Simulation summary

Ru adatom on free-standing 1L 1H-WS2 with one V_W point defect, relaxed adsorbed position, 80 atoms per periodic cell of the sheet / r2SCAN+rVV10 / highest filled level relative to the vacuum (on the atom's side): -5.26 eV / lowest empty level relative to the vacuum (on the atom's side): -4.91 eV
amorphous InGaZnO_x (In/Ga/Zn molar ratio 1/4/1), O atom (bonded to 2 Ga and 1 Zn at 1.84 to 1.96 Å), pristine structure from quench run 1 / HSE06 on r2SCAN geometries (remark: such values missed their lab check; a learned potential made the glass) / quadrupole coupling C_Q of ¹⁷O: 6.71 MHz
1L-In2S3 (α-In2Se3 type), in a form with sixfold metals and the middle anion centred (AbCaB), on its own relaxed lattice / DFT-PBEsol (remark: not checked against measurements) / energy relative to the polar form: -21.84 meV per 5-atom cell
ordered Hf0.5Zr0.5O2 in No. 4, point defect As_Zr, alloy with an ordered atomic arrangement / DFT-r2SCAN / distance from the As atom to its nearest neighbour, O (charge +1): 1.81 Å / displacement of the As atom from the lattice site (charge +1): 0.29 Å / distance from the As atom to its nearest neighbour, O (charge -1): 1.86 Å / displacement of the As atom from the lattice site (charge -1): 0.36 Å